DFT results

PBEsol run on Bi2PbZn in I-42d, fixed ZnSnBi2 cell finished: N(E) within ~0.2 eV of EF = 0.198 states/eV per atom
HISS run on BaNiPF in P4/nmm, +1.6% biaxial strain in the (001) plane finished: N(E) within ~0.2 eV of EF = 0.254 states/eV per atom
rVV10 run on H6In2Ti in C2/m finished: N(E) within ~0.2 eV of EF = 0.324 states/eV per atom
HSE06 run on AsGa2N4Sb3 in R3m, fixed In3Ga2N4As cell (remark: doubtful) finished: N(E) within ~0.2 eV of EF = 0.162 states/eV per atom